formula	symmetry	functional	result
rhombohedral Y₃ZrIr₈	R3m	DFT (r2SCAN)	states at the Fermi level per eV per atom of its element (Y 4d) 0.33; states at the Fermi level per eV per atom of its element (Zr 4d) 0.53; states at the Fermi level per eV per atom of its element (Ir 5d) 0.43
orthorhombic AuInTe₂	Pbcn	r2SCAN+rVV10	electrons per atom (filled shells, Au 5d) 9.8; band centre from the valence band top (filled shells, Au 5d) -3.04 eV; electrons per atom (filled shells, In 5s) 1.2; band centre from the valence band top (filled shells, In 5s) -5.42 eV; electrons per atom (filled shells, In 5p) 1.8; electrons per atom (filled shells, Te 5s) 1.8
chenite Pb₄Cu(SO₄)₂(OH)₆	-	hybrid DFT (HSE06)	calculated least direct gap 4.43 eV; calculated band gap with spin-orbit coupling 4.33 eV
tetragonal MnCo₂NiN	P4/mmm	DFT (r2SCAN)	reflectance (450 nm) 50 %; reflectance (550 nm) 54 %; reflectance (633 nm) 52 %; reflectance (650 nm) 51 %
AgZn3F8	Cm	DFT (r2SCAN)	mean spins with what they induce (Ag) 1 μB
tetragonal Ti₂Ni₂RhIrGa₂	P4̄m2	DFT (r2SCAN)	electrons per atom (filled shells, Ir 5d) 8.0; band centre from the valence band top (filled shells, Ir 5d) -3.67 eV; electrons per atom (filled shells, Ga 4s) 1.2; band centre from the valence band top (filled shells, Ga 4s) -7.94 eV; electrons per atom (filled shells, Ga 4p) 2.6; band centre from the valence band top (filled shells, Ga 4p) -4.07 eV
orthorhombic TiPO₄ (titanium(III) phosphate)	Pnma	r2SCAN+U shifted to the HSE06 gap	refractive index at long wavelengths 1.78; electronic permittivity 3.18; refractive index at 589 nm 1.82; birefringence at long wavelengths 0.088; birefringence at 589 nm 0.095; Abbe number 22
hexagonal SrAuBi	P6₃/mmc	r2SCAN+rVV10	bulk modulus 50 GPa